## single gas-phase pair of neutral Xe atoms, lowest electronic state found, relative to the separate atoms
scalar-relativistic CCSD(T) results
remark: the same calculation in r2SCAN missed its lab check on noble gases' repulsion below 80 eV
two-body interaction energy at 1.4 Å separation: 94.19 eV
two-body interaction energy at 1.5 Å separation: 69.77 eV
two-body interaction energy at 1.6 Å separation: 52.18 eV
two-body interaction energy at 1.8 Å separation: 30.62 eV
two-body interaction energy at 2 Å separation: 18.01 eV
two-body interaction energy at 2.2 Å separation: 10.50 eV

## gaseous PtO, name: platinum monoxide
CCSD(T)//ωB97X-D3(BJ) results
remark: not checked against measurements; includes a large, rough spin-orbit shift
vertical electron affinity: 2.16 eV
adiabatic electron affinity (EA_a): 2.20 eV
VDE (anion): 2.24 eV

## hexagonal CaPd$_5$ intermetallic (P6/mmm, no. 191)
RPBE + Boltzmann transport results
remark: the same calculation in r2SCAN missed its lab check
electron mean free path in the a direction at 295 K, as the ρλ product over the electron-phonon resistivity: 5.39 nm
electron mean free path λ along c at 295 K, from the ρλ product and the phonon-limited resistivity: 3.99 nm
current-weighted electron mean free path along the a axis at 295 K: 6.58 nm
c-axis electron mean free path at 295 K (current-weighted average): 4.66 nm

## an O vacancy near the interface of orthorhombic Hf0.5Zr0.5O2(100) on amorphous SiO2, 5.0 Å into the amorphous SiO2 from interface 1, total charge 0, reaction: Si-Si + H2 → Si-H + H-Si
HSE results
remark: one path at one site in one model; may include a change elsewhere in the stack; not checked against measurements
relative energy of the initial state (zero: separated neutral site and H$_2$ gas molecule): 0.04 eV
E$_{TS}$ − E(site⁰) − E(H$_2$, gas): 2.13 eV
FS energy referenced to the separated reactants, neutral site and gas-phase H$_2$: -0.68 eV

## V_O near the a-HfO$_2$/a-SiO$_2$ interface, 0.3 Å into the amorphous HfO2 from interface 1, at a site bonded to 1 Hf + 1 Si
HSE results
remark: one site in one model; a metastable level; a lower structure may be missing; this method missed its lab check; includes rebonding
E − E$_V$ of amorphous HfO$_2$ for the vertical +1 → +2 transition: -0.02 eV
Franck-Condon relaxation energy in charge state +2 after the vertical transition from +1: 4.02 eV
ΔQ between the relaxed geometries of charge states +2 and +1: 12.9 amu^½ Å

## pre-reaction adduct of MoO$_2$Br$_2$ with the NHSiH$_2$NHSiH$_2$ ring en route to MoO$_2$(NHSiH$_2$NHSiH$_2$Br)Br in the gas phase, singlet; second reactant: a molecular model of a silazane ring of two Si; surface modeled: silicon nitride
PW6B95-D3(BJ)//ωB97X-D3(BJ) results
remark: not checked against measurements; a structure keeps a stray imaginary mode
H − H(separated reactants) at 298 K: -53.9 kJ/mol

## reaction Ti(CH3NCH2)(N(CH3)2)2(Cp)* → Ti(N(CH3)2)2(Cp)* + CH3NCH2* on Si-terminated C49-TiSi2(021) (axes a < c < b)
rev-vdW-DF2 results
remark: this method missed its lab check
transition-state energy relative to the adsorbed reactant: 0.98 eV

## an interstitial N2 molecule in amorphous In-Zn oxide (In:Zn = 1:1), at a site beside a void where it rests at charge 0 as an N2 molecule, with N bonded to Zn at 2.36 Å, and N bonded to Zn at 2.37 Å, Fermi level at the conduction band minimum, against N2 gas
HSE06 (relaxed in HSE06) results
remark: a learned potential made the glass; not checked against measurements; without dispersion; one site in one model
formation energy in charge state 0: 2.18 eV

## amorphous In-Ga-Zn-O (In:Ga:Zn = 4:1:1), O atom (bonded to 3 In; to 3 In and 1 Zn without the defect; 1.48 Å from the defect) at interstitial H (charge +1; as a hydroxyl; nearest metals Zn at 2.3 Å, In at 2.6 Å, Ga at 2.7 Å, In at 2.7 Å and In at 2.9 Å)
LAK on r²SCAN geometries results
remark: such values missed their lab check; a learned potential made the glass; includes a lasting rearrangement of the glass; the sign means little, as η is near 1
¹⁷O quadrupolar coupling constant C_Q: 3.57 MHz

## gas-phase EI fragmentation pathway Sr(OH)$_2$ + e⁻ → [Sr(OH)]⁺ + OH + 2e⁻
PBE0-D3(BJ)//ωB97X-D3(BJ) results
remark: not checked against measurements
reaction threshold energy from thermochemistry at 0 K: 9.36 eV

## clean W(110) surface, H2O adsorbed on a full inhibitor layer of (dimethylamino)trimethylsilane (bound by SiMe3(NMe2) → SiC5H14N* + ½ H2; 2.0 per nm²), 1.48 nm² cell
transition-state theory on r²SCAN+rVV10 results
remark: this method missed its lab check on layers' densities and losses
log10 k$_{des}$ (k$_{des}$ in s⁻¹) for desorption of the intact molecule at 150 °C: 12.6

## gaseous Al(OiPr), name: isopropoxoaluminium
binary-encounter-Bethe (BEB) theory on Hartree-Fock orbitals with an ωB97M-V threshold results
remark: not checked against measurements
total electron-impact ionization cross section at 70 eV: 12.4 Å²
total electron-impact ionization cross section at 100 eV: 12.0 Å²
total electron-impact ionization cross section at 200 eV: 9.43 Å²
total electron-impact ionization cross section at 500 eV: 5.50 Å²
total electron-impact ionization cross section at 1000 eV: 3.33 Å²

## gaseous c-C4F6⁻, doublet, anion of: hexafluorocyclobutene
ωB97X-D3(BJ) results
lowest F Hirshfeld atomic charge: -0.15 e
highest Hirshfeld charge on any F atom: -0.12 e
lowest C Hirshfeld atomic charge: -0.15 e
highest Hirshfeld charge on any C atom: 0.06 e
lowest Hirshfeld spin population on a single F atom: 0.00
highest F Hirshfeld spin population: 0.07

## monoclinic InGaZnO$_4$ (indium gallium zinc oxide) (P2/m, no. 10), pair made of a Mg substitutional on Zn and an O self-interstitial (Mg$_{Zn}$–O$_{i}$), Ga and Zn ordered in rows, charge +1, spin 1/2, about Cs symmetry, nucleus: Zn with 4 O at 1.98 to 2.00 Å, 3.08 Å from the atom with the most spin, mean of 2 alike
DD-PBE0 on HSE06 geometries results
⁶⁷Zn quadrupolar coupling constant C$_Q$: 5.67 MHz
local spin population from Voronoi analysis: -0.001 electrons

## breakdown of Co(CH$_2$CHCH$_2$)(CO) already adsorbed on Co/Si-terminated CoSi$_2$(110) into Co(CO)* and CH$_2$CHCH$_2$*
harmonic transition-state theory on r²SCAN+rVV10//rev-vdW-DF2 results
remark: the same calculation in rev-vdW-DF2 missed its lab check on barriers; a much lower path may exist
log10 k$_f$(200 °C) in s⁻¹: -0.8
log10 k$_f$(300 °C) in s⁻¹: 1.5
log10 k$_f$(400 °C) in s⁻¹: 3.1
log₁₀(k_−1/s⁻¹), reverse step, per site with θ = 1 for each reacting adsorbate, T = 300 °C: -11.3

## Cu$_2$O(100) with a bridging OH density of 5.6 nm⁻², as a model of the native oxide on Cu, H2O adsorbed on a full inhibitor layer of aniline (bound by aniline + OH* → C6H6N* + H2O; 4.2 per nm²), 1.43 nm² cell
optB88-vdW//r²SCAN+rVV10 results
remark: r2SCAN+rVV10 missed its lab check on layers' densities and losses
molecular ΔE$_{ads}$ (negative for binding): -0.42 eV

## hexagonal WNiP$_2$ (tungsten nickel phosphide) (P6$_3$/mmc, no. 194), r2SCAN structure
HSE results
v$_F$ (Fermi-surface average): 5.97 ×10⁵ m/s

## dehydrated amorphous SiO$_2$ surface exposing strained silicon atoms and bearing 1.4 free OH groups per square nanometer, surface Si atom (bonded to 4 O, and to N of the adsorbate; 1.5 Å below the adsorbate-free surface's top heavy atom) beside intact adsorbed trisilylamine, coverage 0.69 per nm²
PBEsol ΔSCF on r²SCAN+rVV10 geometries results
remark: its lab check passed, but had no case like this; one small patch, and a learned potential made the glass; the surface is metastable, as it has a lower form; at best metastable, as a reacted form is lower
E$_B$(Si 2p3/2) (adsorbate-free surface E$_{vac}$ = 0, calibrated to one experimental line): 108.99 eV
Si 2p3/2 CLS relative to the substrate component: 0.42 eV

## TiCl4 adsorbed on amorphous HfO2 with 6.7 F per nm², coverage 0.84 per nm², intact
r²SCAN+rVV10 results
remark: one small patch, and a learned potential made the glass; the surface is metastable, as it has a lower form; a bond of the surface opens
distortion energy of the surface on adsorption: 1.73 eV
E$_{def}$(adsorbate): 1.62 eV
adsorbate-surface interaction energy relative to the deformed fragments: -4.63 eV
nonlocal correlation contribution to the adsorption energy (dispersion): -0.64 eV
ΔZPE_ads: 0.04 eV
highest normal-mode wavenumber of the adsorbate in the harmonic approximation: 460 cm-1

## otherwise clean Si(001)-2×1, with its top three layers of Ge, reaction H* + H* → H2(g) (recombinative desorption) at the two atoms of one dimer (Ge-H and Ge-H), 2.36 nm² cell
rev-vdW-DF2//r²SCAN+rVV10 results
remark: r2SCAN+rVV10 missed its lab check on barriers; a higher saddle may lie on the way; other bonds change too; the surface rearranged as it relaxed
E$_a$: 1.70 eV
reverse activation energy from the adsorbed products: 0.98 eV

## reaction Al(CH3CH(CH2)CH3)(Cp)* → Al(Cp)* + CH3CH(CH2)CH3* on Al-terminated Al3Ti(110)
harmonic transition-state theory on r²SCAN+rVV10//rev-vdW-DF2 results
remark: the same calculation in rev-vdW-DF2 missed its lab check on barriers; no saddle, as the path falls straight to the products
log10 k$_f$(200 °C) in s⁻¹: 11.8
log10 k$_f$(300 °C) in s⁻¹: 12.0
log10 k$_f$(400 °C) in s⁻¹: 12.1
log₁₀(k_−1/s⁻¹), reverse step, per site with θ = 1 for each reacting adsorbate, T = 300 °C: 11.1

## single gas-phase pair of neutral He and Rb atoms, lowest electronic state found, spin-unrestricted
scalar-relativistic r²SCAN results
spin-squared expectation value ⟨S²⟩ at 2.2 Å: 0.75
spin-squared expectation value ⟨S²⟩ at 2.4 Å: 0.75
spin-squared expectation value ⟨S²⟩ at 2.6 Å: 0.75
spin-squared expectation value ⟨S²⟩ at 2.8 Å: 0.75
spin-squared expectation value ⟨S²⟩ at 3 Å: 0.75
spin-squared expectation value ⟨S²⟩ at 3.25 Å: 0.75

## Si(100)-(2×1), with one H on each dimer atom, reaction Si-H* + MoOCl4 → Si-Cl* + MoHOCl3, 1.18 nm² cell
HSE06-D3(BJ)//r²SCAN+rVV10 results
remark: r2SCAN+rVV10 missed its lab check on barriers; an electron probably moves on adsorption; its electronic state is in doubt
barrier height measured from the adsorbed state: 0.75 eV

## AlN(10$\bar{1}$0) with 1 ML of NH$_2$ on Al and 1 ML of H on N (1 ML = one per top-layer atom of that element), surface N atom (bonded to 2 H and Al, and to Al of the adsorbate; donating 2 H bonds to N; level with the adsorbate-free surface's top heavy atom) beside the adsorbed product of the step N-AlMe(OiPr)* + NH3 → N-Al(NH2)(OiPr)* + CH4 (earlier: AlMe2(OiPr) monomer binds at N-H and loses Me as CH4), coverage 1.08 per nm²
r²SCAN on r²SCAN+rVV10 geometries results
remark: the product may have lower forms
initial-state Bader charge of N (no core hole): -1.75 e
final-state Bader charge of N, including the core-hole charge: -1.49 e